Compound  Symmetry  System  observed  Method  Remark  Result
NdAu2Ge2  I4/mmm, No. 139  -  -  r2SCAN meta-GGA  -  volume 20 Å^3/atom
Ni2ZnSi2  P-3m1  (01-11) surface, no spin  -  r2SCAN meta-GGA  -  work function φ 4.6 eV
spinel CuTi2S4  -  -  band gap = 0 eV (spinel, metallic, no gap)  DFT (PBEsol)  -  calculated band gap 0.0 eV
Ba3Co2O7  Ccce, No. 68  -  -  HSE06 hybrid DFT  -  calculated minimum direct band gap 1.44 eV
BaBi2O4  C2/m  scheme: MBD-FI, parts: layers  -  HSE06 without dispersion (on r²SCAN+rVV10's structures)  -  exfoliation energy per unit area from dispersion-uncorrected HSE06 0.7 meV/Å²
Gd2Te5  Cmcm, No. 63  -  -  vdW-DF-cx  the magnetic order is undecided  largest atomic magnetic moment 6.94 μ_B; spontaneous magnetization 0.00 T; magnitude of the spin polarization at the Fermi level 0.00 %; energy of the lowest non-ferromagnetic order relative to the ferromagnetic state -3 meV per magnetic atom
α-WC(10-10) surface  -  -  WC (P-6m2): mean surface energy = 2.8 J/m²  r2SCAN meta-GGA  -  γ_surf 4.0 J/m²
Li2Si3O7  Pbcm, No. 57  -  -  r2SCAN meta-GGA  -  formation energy from the elements -2.9 eV per atom
La11V4O26  P1, No. 1  -  -  r²SCAN+U  -  theoretical density 5.43 g/cm^3; E_compound − E_competing phases -11 meV per atom
La3CuSn2(101) surface  Pnma, No. 62  -  -  DFT (PBEsol)  -  γ_surf 0.8 J/m²
Ba6Si2O  P2_1/c, No. 14  -  -  r2SCAN meta-GGA  -  ion-clamped dielectric constant (r²SCAN) 17.98
CaCuGe2O6  C2/c  -  -  r2SCAN meta-GGA  -  theoretical density 4.79 g/cm^3; E_compound − E_competing phases 49 meV per atom; E_coh 5.01 eV per atom